Relaxed structures from a DFT study of the etch step (*O)3Si(OH) + HF(g) + HF(g) → (*O)2SiF(OH) + *OH + HF(g) (HF breaking the Si-O back bond, with a second HF as the proton's relay) on α-quartz SiO2(10-10) with 7.6 vicinal silanols per nm²

They can include metastable forms, forms that only their symmetry keeps from distorting, and reference structures, such as a clean host or a free molecule. Many lattices were held, and may come from another functional. Learned potentials proposed many of the starting structures, and made any amorphous part.

A slab (1 F, 21 H, 70 O and 30 Si atoms), relaxed in r2SCAN+rVV10 with the first 50 atoms held:
122
Lattice="11.1211 0 0 0.9374 11.7659 0 0 0 25" pbc="T T F"
O 2.27 1.44 6
O 9.13 3.794 6
O 4.869 6.147 6
O 11.729 8.5 6
O 7.468 10.853 6
H 9.507 0.821 6.15
H 1.326 1.627 6.058
H 5.245 3.174 6.15
H 8.186 3.98 6.058
H 0.985 5.527 6.15
H 3.925 6.333 6.058
H 7.845 7.88 6.15
H 10.785 8.686 6.058
H 3.584 10.234 6.15
H 6.524 11.04 6.058
O 10.154 1.363 6.607
O 5.893 3.716 6.607
O 1.633 6.069 6.607
O 8.493 8.422 6.607
O 4.232 10.776 6.607
Si 2.844 0.477 7.166
Si 9.704 2.83 7.166
Si 5.443 5.183 7.166
Si 1.182 7.536 7.166
Si 8.042 9.889 7.166
O 4.239 1.069 7.729
O 11.099 3.422 7.729
O 6.838 5.776 7.729
O 2.577 8.129 7.729
O 9.437 10.482 7.729
O 1.736 0.404 8.335
O 8.596 2.757 8.335
O 4.335 5.111 8.335
O 11.195 7.464 8.335
O 6.935 9.817 8.335
O 6.589 1.14 8.897
O 2.328 3.493 8.897
O 9.188 5.846 8.897
O 4.928 8.199 8.897
O 11.788 10.553 8.897
Si 5.005 1.33 9.123
Si 0.744 3.684 9.123
Si 7.604 6.037 9.123
Si 3.343 8.39 9.123
Si 10.203 10.743 9.123
Si 8.002 1.723 9.425
Si 3.741 4.076 9.425
Si 10.601 6.429 9.425
Si 6.34 8.782 9.425
Si 2.079 11.135 9.425
O 9.011 0.485 9.646
O 7.347 7.545 9.65
O 4.739 2.83 9.663
O 0.479 5.186 9.653
O 3.087 9.899 9.659
O 4.438 0.251 10.164
O 0.22 2.619 10.232
O 7.043 4.987 10.212
O 2.78 7.35 10.218
O 9.671 9.703 10.237
O 1.018 0.145 10.846
O 7.79 2.501 10.817
O 3.538 4.874 10.811
O 10.392 7.215 10.814
O 6.099 9.549 10.823
Si 0.647 1.631 11.44
Si 7.456 3.974 11.399
Si 3.154 6.328 11.41
Si 10.036 8.67 11.424
Si 5.755 11.025 11.368
H 3.594 11.198 11.869
O 1.995 2.172 12.15
O 8.785 4.534 12.126
O 4.439 6.905 12.21
O 11.331 9.193 12.244
O 7.028 11.561 12.175
O 4.433 11.016 12.325
O 6.197 3.862 12.401
O 1.854 6.196 12.353
O 8.729 8.537 12.366
O 10.532 1.479 12.458
O 9.472 11.632 13.166
O 4.298 2.314 13.427
O 11.099 4.639 13.405
O 6.798 7.026 13.39
Si 6.984 0.165 13.464
Si 9.512 4.886 13.529
Si 2.699 2.574 13.567
Si 5.209 7.171 13.6
Si 8.269 7.659 13.65
Si 9.93 0.575 13.672
Si 5.769 2.944 13.671
Si 1.427 5.323 13.656
O 2.408 9.159 13.749
Si 0.829 9.53 13.703
O 6.811 1.721 13.812
O 2.517 4.151 13.839
O 9.304 6.447 13.866
O 11.878 11.115 13.974
H 4.327 11.303 13.981
O 4.932 8.667 14.147
O 8.929 3.961 14.734
O 4.727 6.109 14.747
Si 3.656 9.455 14.734
O 7.436 11.008 14.731
O 2.027 1.784 14.788
O 11.267 8.632 14.871
O 4.084 11.018 14.894
H 2.263 0.874 15.027
O 9.721 1.397 15.021
H 9.461 2.339 14.994
O 5.988 3.794 15.03
H 7.985 4.015 14.975
O 1.564 6.227 14.987
O 8.418 8.55 14.992
H 8.022 9.451 14.993
H 5.516 4.654 15.078
H 3.806 6.14 15.053
H 1.032 7.042 15.08
H 10.31 8.678 15.069
H 6.544 11.141 15.079
F 3.305 8.932 16.177

A slab (1 F, 21 H, 70 O and 30 Si atoms), relaxed in r2SCAN+rVV10 with the first 50 atoms held:
122
Lattice="11.1211 0 0 0.9374 11.7659 0 0 0 25" pbc="T T F"
O 2.27 1.44 6
O 9.13 3.794 6
O 4.869 6.147 6
O 11.729 8.5 6
O 7.468 10.853 6
H 9.507 0.821 6.15
H 1.326 1.627 6.058
H 5.245 3.174 6.15
H 8.186 3.98 6.058
H 0.985 5.527 6.15
H 3.925 6.333 6.058
H 7.845 7.88 6.15
H 10.785 8.686 6.058
H 3.584 10.234 6.15
H 6.524 11.04 6.058
O 10.154 1.363 6.607
O 5.893 3.716 6.607
O 1.633 6.069 6.607
O 8.493 8.422 6.607
O 4.232 10.776 6.607
Si 2.844 0.477 7.166
Si 9.704 2.83 7.166
Si 5.443 5.183 7.166
Si 1.182 7.536 7.166
Si 8.042 9.889 7.166
O 4.239 1.069 7.729
O 11.099 3.422 7.729
O 6.838 5.776 7.729
O 2.577 8.129 7.729
O 9.437 10.482 7.729
O 1.736 0.404 8.335
O 8.596 2.757 8.335
O 4.335 5.111 8.335
O 11.195 7.464 8.335
O 6.935 9.817 8.335
O 6.589 1.14 8.897
O 2.328 3.493 8.897
O 9.188 5.846 8.897
O 4.928 8.199 8.897
O 11.788 10.553 8.897
Si 5.005 1.33 9.123
Si 0.744 3.684 9.123
Si 7.604 6.037 9.123
Si 3.343 8.39 9.123
Si 10.203 10.743 9.123
Si 8.002 1.723 9.425
Si 3.741 4.076 9.425
Si 10.601 6.429 9.425
Si 6.34 8.782 9.425
Si 2.079 11.135 9.425
O 9.01 0.483 9.649
O 4.752 2.843 9.643
O 0.481 5.187 9.655
O 7.338 7.539 9.666
O 3.079 9.895 9.656
O 11.322 2.63 10.215
O 7.078 4.99 10.246
O 2.813 7.336 10.202
O 9.628 9.684 10.191
O 4.436 0.318 10.277
O 0.977 0.163 10.825
O 7.802 2.485 10.821
O 3.521 4.864 10.819
O 10.418 7.213 10.813
O 6.079 9.602 10.78
Si 0.685 1.65 11.397
Si 7.518 3.961 11.414
Si 3.259 6.356 11.391
Si 10.05 8.681 11.374
Si 5.765 11.03 11.458
O 2.043 2.243 12.066
O 8.92 4.449 12.071
O 4.656 6.864 12.059
O 11.344 9.287 12.125
O 7.113 11.595 12.157
O 6.279 3.792 12.443
O 1.987 6.41 12.39
O 8.779 8.535 12.351
O 10.61 1.565 12.47
O 4.613 10.884 12.6
O 8.552 0.06 13.187
O 7.168 6.449 13.189
O 11.317 4.565 13.298
Si 5.674 7.107 13.285
O 6.204 8.65 13.32
Si 2.729 2.757 13.439
Si 9.727 4.871 13.405
O 2.549 9.441 13.357
Si 6.981 0.191 13.492
O 4.278 2.313 13.477
Si 8.411 7.492 13.533
Si 0.953 9.616 13.522
O 2.76 4.35 13.642
Si 1.557 5.429 13.605
Si 9.982 0.659 13.656
Si 5.755 2.957 13.733
O 9.656 6.457 13.676
Si 3.763 10.381 13.887
O 11.849 11.151 13.944
O 6.721 1.693 14.019
H 6.004 9.145 14.123
O 1.893 2.148 14.71
O 9.117 4.032 14.677
O 5.021 6.51 14.658
O 11.551 8.628 14.713
O 7.467 10.916 14.693
H 0.938 2.293 14.796
H 2.164 0.641 14.857
H 8.185 4.171 14.911
H 4.096 6.687 14.875
H 10.603 8.586 14.924
H 8.095 9.184 14.948
F 4.534 9.383 14.889
O 9.984 1.533 15.011
H 9.581 2.428 14.98
O 5.899 3.892 15.043
H 5.527 4.795 15.013
O 1.565 6.217 15.004
H 1.128 7.096 15.02
O 8.467 8.283 14.956
O 3.437 11.49 14.962
H 7.22 11.341 15.521
